When a near-interface Ge dangling bond (three O neighbours) with an extra F, GeO2 on Ge(001) (3.6 Å into the a-GeO2 from interface 2) is calculated with r2SCAN (remark: one site in one model; shallow levels aren't counted; a lower structure may be missing), the Fermi-level-independent charge state within the band gap of Ge is 0.00 e.